Simulation summary

compound, system, method, Wiberg bond index of the Si–O bond to the leaving group, charge of the central Si in Knizia's intrinsic atomic orbital scheme [e], net atomic charge of the leaving O from IAO population analysis [e]
third transition state of the Si-O bond rupture mechanism in the wet etching of SiO2 by aqueous NH2O⁻ (cluster model Si(OSiH3)2F-OSiH3), "3 further explicit waters, etchant at 1 mol/L, associative path; at this point: Si-O breaks", ωB97M-V/SMD//B3LYP-D4, 0.10, 1.87, -1.02